According to r²SCAN+rVV10, Mg₂SbI (R3̄m, No. 166) has a density of 4.34 g/cm³, an energy above competing phases of 110 meV/atom and a cohesive energy of 2.63 eV/atom.
According to r²SCAN+rVV10, TlOCl (thallium oxychloride) (Pmmn, No. 59) has a density of 6.78 g/cm³, an energy above competing phases of -1 meV/atom and a cohesive energy of 3.06 eV/atom.